Simulation summary

crystal, space group, theory, remark, energy of mixing from HgB2SnO6 and HgAl2SnO6 in the R-3 structure [meV/atom]
rhombohedral HgAlBSnO6, R3, r2SCAN, doubtful: the cell and its end members may not have kept one structure, 148.1